At the r2SCAN meta-GGA level, URh2GaSi (P4/nmm, no. 129) shows a formation energy of -0.84 eV per atom.

According to r2SCAN meta-GGA, Ca3AgRuO6 (C2/c, no. 15) has a formation energy of -2.15 eV per atom.

At the r2SCAN meta-GGA level, LiV2H4 (C2/m, no. 12) shows a formation energy of -0.25 eV per atom.

According to HSE06 hybrid DFT, cristobalite-type BAsO4 (I-4) has a calculated minimum direct energy gap of 7.30 eV.